DFT results

Within GGA-PBEsol, the cobalt copper phosphide CoCuP (space group F-43m, #216) is found to have a bulk modulus B of 188 GPa. Cr2TaWN4 (space group P3m1) was studied in v2-sregTM (remark: doubtful: the average over energy may be far from the value at the Fermi level itself, and can even change the other way), where its electronic density of states near the Fermi level (within about 0.2 eV) equals 0.413 states/eV per atom. Within PET-OMat-S (machine-learned potential), Zr4VB3N2 (space group R-3m, #166) is found to have an elastic stiffness c44 of 147.9 GPa, a VRH Poisson's ratio of 0.262, a longitudinal wave speed cL in a polycrystal of 7.550 km/s, a speed of sound (shear waves, polycrystal) of 4.289 km/s and a Debye characteristic temperature from elastic data of 609.8 K. Within HSE06 hybrid DFT, MnFeCo3Ni2Pd (space group C2/c, #15) is found to have an electronic density of states near the Fermi level (within about 0.4 eV) of 0.245 states/eV per atom, a spin polarisation near the Fermi level of -18.58 % and a maximum local spin moment of 3.975 μ_B. the Sr-Pd-Li compound Sr2PdLi (space group P4/mmm, #123) was studied in HSE06 hybrid DFT, where its mean atomic volume equals 31.7 Å3/atom. Within GGA-PBEsol, the niobium molybdenum oxide Nb2MoO8 (space group Cmm2, #35) (+2% biaxial strain in the (001) plane) is found to have a conduction-band effective mass of 0.69 m0. Within DFT-LDA, ordered Y2Se0.5Te2.5 (space group C2/m, #12) is found to have an electronic density of states near the Fermi level (within about 0.2 eV) of 0.165 states/eV per atom. Within HSE06 hybrid DFT, ordered Ti2Zn0.5Cd0.5 (space group Pmmn, #59) is found to have a formation energy per atom of -0.10 eV/atom. Within BEEF-vdW, the lanthanum manganese aluminum carbide La2Mn2Al2C (space group C2/m, #12) (spins alternating (010) planes) is found to have an electronic density of states near the Fermi level (within about 0.4 eV) of 0.924 states/eV per atom and a maximum local spin moment of 1.919 μ_B. the tantalum molybdenum selenide TaMo3Se8 (space group P-6m2, #187) (-1.6% biaxial strain in the (0001) plane) was studied in rev-vdW-DF2, where its mean atomic volume equals 20.4 Å3/atom. the hafnium zirconium tantalum selenide HfZrTaSe6 (space group R3, #146) was studied in DFT-LDA, where its mean atomic volume equals 22.1 Å3/atom. the magnesium lanthanum aluminum oxide MgLaAlO4 (space group Aem2, #39) was studied in SCAN (remark: doubtful), where its mh* (harmonic average over directions) equals 1.539 m0.